r2SCAN+rVV10 predicts that CdZnAl₃InO₈ (space group Cm, No. 8) has a ΔHf of -2.4 eV per atom.

r2SCAN gives Cs₂SrS₂O₈ (space group R3̄m, No. 166) a ΔHf of -2.2 eV per atom.

LDA predicts that MgY3S (space group Pm-3m) has a ΔHf of -0.8 eV per atom.

r2SCAN gives Rb₂CaThO₄ (space group P2/m, No. 10) a ΔHf of -2.8 eV per atom.

r2SCAN predicts that CaSb2 (space group P21/m) has a ΔHf of -0.7 eV per atom.

r2SCAN predicts that K3Au3P2 (space group R-3m) has a ΔHf of -0.6 eV per atom.

vdW-DF-cx gives MgPd5Se (space group P4/mmm) (remark: doubtful: it includes the strain energy of another functional's geometry) a ΔHf of -0.3 eV per atom.

r2SCAN predicts that BeMgCd₂Te₄ (space group Cm, No. 8) has a ΔHf of -0.6 eV per atom.

r2SCAN gives TiMoRu3Ir3 (space group P4mm) a ΔHf of -0.3 eV per atom.

PBEsol gives Sc2SiSe (space group P4/mmm) a ΔHf of -1.2 eV per atom.

PBEsol predicts that Cd₃Al₂Te₆ (space group R3, No. 146) has a ΔHf of -0.4 eV per atom.

HSE06 gives Y₂NiN₂ (space group I4/mmm, No. 139) (remark: doubtful: it includes the strain energy of another functional's geometry) a ΔHf of -1.4 eV per atom.

r2SCAN+D4 predicts that N2H8AtCl (space group F-43m) has a ΔHf of -0.6 eV per atom.

PBEsol gives In₂Ga₂S₂TeSe (space group Pm, No. 6) a ΔHf of -0.4 eV per atom.

LDA predicts that AgCuIn₂S₂Te₂ (space group C2, No. 5) has a ΔHf of -0.3 eV per atom.

PBEsol predicts that Fe6BSiGe (space group P-6) has a ΔHf of -0.3 eV per atom.